* B8 AlP, neutral vacancy on the Al sublattice, 72-atom cell: DFT (PBEsol) density of states N(E) averaged over approximately E$_F$ ± 0.4 eV 0.280 states/eV per atom
* La2Pd6B (R-3m), P substituting for B, 1 in 4: OFR2 density of states N(E) averaged over approximately E$_F$ ± 0.4 eV 0.326 states/eV per atom
* Ruddlesden–Popper Sr$_3$V$_2$O$_7$ (I4/mmm): DFT (r2SCAN) density of states N(E) averaged over approximately E$_F$ ± 0.4 eV 0.315 states/eV per atom
* tetragonal ZrTi$_4$Fe$_5$ intermetallic (P4/mmm), neutral Ti antisite on the Zr site, 40-atom cell: BEEF-vdW (remark: doubtful) density of states N(E) averaged over approximately E$_F$ ± 0.4 eV 0.579 states/eV per atom
* Sc2Ni5Cu5 (Pmmm), neutral Sc vacancy (next to 10 Cu and 8 Ni), 24-atom cell: hybrid DFT (HSE06) density of states N(E) averaged over approximately E$_F$ ± 0.4 eV 0.374 states/eV per atom
* Nb$_2$AlC MAX phase: hybrid DFT (HSE06) density of states N(E) averaged over approximately E$_F$ ± 0.4 eV 0.300 states/eV per atom
* MoCuAl4 (P4/mmm): WC density of states N(E) averaged over approximately E$_F$ ± 0.4 eV 0.513 states/eV per atom
* orthorhombic CoAg$_4$Al$_3$ intermetallic (Pmm2): WC density of states N(E) averaged over approximately E$_F$ ± 0.4 eV 0.459 states/eV per atom
* Co2NiCu3 (P3m1), Ga substituting for Ni (next to 6 Cu and 6 Ni), 16.7% Ga: DFT (PBEsol) density of states N(E) averaged over approximately E$_F$ ± 0.4 eV 0.838 states/eV per atom, degree of spin polarisation around E$_F$ -52.35 %, total spin magnetic moment of the cell 20.79 μB, largest atomic spin magnetic moment 1.656 μB
* tetragonal RhHg$_2$ intermetallic (P4/mmm): DFT (PBEsol) density of states N(E) averaged over approximately E$_F$ ± 0.4 eV 0.415 states/eV per atom
* orthorhombic Ta$_6$NbWC$_8$ (tantalum niobium tungsten carbide) (Immm): TM density of states N(E) averaged over approximately E$_F$ ± 0.4 eV 0.335 states/eV per atom
* rhombohedral Hf$_2$GeSb (R3m), Bi substituting for Sb, 1 in 13: DFT (LDA) density of states N(E) averaged over approximately E$_F$ ± 0.4 eV 0.527 states/eV per atom
* monoclinic Zr$_3$Ta$_2$Ti$_3$Si$_8$ (zirconium tantalum titanium silicide) (Pm), neutral vacancy on the Ta sublattice (site 2 of 2), 32-atom cell: DFT (PBEsol) density of states N(E) averaged over approximately E$_F$ ± 0.4 eV 0.417 states/eV per atom
* orthorhombic In$_4$NP$_2$As (Pmm2): r²SCAN+SOC density of states N(E) averaged over approximately E$_F$ ± 0.4 eV 0.032 states/eV per atom
* tetragonal Ba$_2$IrO$_4$ (barium iridium oxide) (I4/mmm), Si substituting for O (next to 1 Ir), 1 in 20: DFT (r2SCAN) density of states N(E) averaged over approximately E$_F$ ± 0.4 eV 0.483 states/eV per atom
* tetragonal CeTe$_2$ (cerium telluride) (P4/nmm), neutral vacancy on the Te sublattice (5-fold site), 24-atom cell: DFT (PBEsol) density of states N(E) averaged over approximately E$_F$ ± 0.4 eV 2.953 states/eV per atom, degree of spin polarisation around E$_F$ 77.04 %, total spin magnetic moment of the cell 8.889 μB, largest atomic spin magnetic moment 0.983 μB
* trigonal Hf$_4$TaSe$_5$Te$_5$ (P3m1), Bi substituting for Hf (site 4 of 4), 1 in 12: HSE06+D3(BJ) density of states N(E) averaged over approximately E$_F$ ± 0.4 eV 0.228 states/eV per atom
* tetragonal CePdAl$_3$ intermetallic (I4mm), neutral Al antisite on the Ce site, 25-atom cell: DFT (PBEsol) (remark: doubtful: the average over energy may be far from the value at the Fermi level itself, and can even change the other way) density of states N(E) averaged over approximately E$_F$ ± 0.4 eV 1.928 states/eV per atom, degree of spin polarisation around E$_F$ 22.23 %
* hexagonal NbNi$_{17}$ intermetallic (P$\bar{6}$m2), far pair: DFT (LDA) density of states N(E) averaged over approximately E$_F$ ± 0.4 eV 1.626 states/eV per atom, degree of spin polarisation around E$_F$ -37.73 %, total spin magnetic moment of the cell 12.05 μB, largest atomic spin magnetic moment 0.541 μB
* triclinic CrRh$_2$Se$_4$ (chromium rhodium selenide) (P$\bar{1}$), neutral vacancy on the Rh sublattice, 28-atom cell: vdW-DF-C09 density of states N(E) averaged over approximately E$_F$ ± 0.4 eV 0.421 states/eV per atom, degree of spin polarisation around E$_F$ 2.78 %, total spin magnetic moment of the cell 0.253 μB, largest atomic spin magnetic moment 3.023 μB
* tetragonal YFe$_2$Ga$_2$C (yttrium iron gallium carbide) (P4/mmm), neutral C antisite on the Ga site, 24-atom cell: DFT (PBEsol) (remark: doubtful: the cell isn't fully relaxed) density of states N(E) averaged over approximately E$_F$ ± 0.4 eV 0.681 states/eV per atom, degree of spin polarisation around E$_F$ 13.38 %, total spin magnetic moment of the cell 2.156 μB, largest atomic spin magnetic moment 0.575 μB
* tetragonal Mn$_7$PdN$_2$ (manganese palladium nitride) (P4/mmm): DFT (r2SCAN) density of states N(E) averaged over approximately E$_F$ ± 0.4 eV 0.644 states/eV per atom, degree of spin polarisation around E$_F$ -54.99 %, largest atomic spin magnetic moment 4.019 μB
* hexagonal Mg$_3$RuPd$_2$Sn$_3$ intermetallic (P$\bar{6}$2m), Ga substituting for Sn, 1 in 9: DFT (r2SCAN) density of states N(E) averaged over approximately E$_F$ ± 0.4 eV 0.389 states/eV per atom
* tetragonal Ta$_3$W intermetallic (P4/mmm), Hf substituting for W, 1 in 8: DFT (r2SCAN) density of states N(E) averaged over approximately E$_F$ ± 0.4 eV 1.071 states/eV per atom
* hexagonal Nb$_5$Si$_3$ (niobium silicide) (P6$_3$/mcm): N12 density of states N(E) averaged over approximately E$_F$ ± 0.4 eV 0.737 states/eV per atom
* B8 AlAs, Ge substituting for As, 1 in 36: optPBE-vdW density of states N(E) averaged over approximately E$_F$ ± 0.4 eV 0.252 states/eV per atom
* Sc2TeSe (P63/mmc), S substituting for Te, 1 in 8: DFT (r2SCAN) density of states N(E) averaged over approximately E$_F$ ± 0.4 eV 0.484 states/eV per atom
* rhombohedral Ag$_5$Cu$_4$ intermetallic (R3): DFT (r2SCAN) density of states N(E) averaged over approximately E$_F$ ± 0.4 eV 0.272 states/eV per atom
* tetragonal HfAuIn intermetallic (I4/mmm), neutral vacancy on the In sublattice, 30-atom cell: DFT (r2SCAN) density of states N(E) averaged over approximately E$_F$ ± 0.4 eV 0.400 states/eV per atom
* Co4InSe8 (I-4m2), S substituting for Se (3-fold site), 1 in 16: DFT (LDA) density of states N(E) averaged over approximately E$_F$ ± 0.4 eV 0.730 states/eV per atom
* RuMn3S6 (R-3): WC (remark: not the ground state; doubtful: the result may owe much to the strain of another method's geometry) density of states N(E) averaged over approximately E$_F$ ± 0.4 eV 0.660 states/eV per atom, degree of spin polarisation around E$_F$ 20.20 %, largest atomic spin magnetic moment 3.628 μB
* monoclinic Pd$_5$Au$_2$Zn$_2$ intermetallic (C2/m), neutral vacancy on the Zn sublattice, 36-atom cell: r²SCAN+SOC density of states N(E) averaged over approximately E$_F$ ± 0.4 eV 0.545 states/eV per atom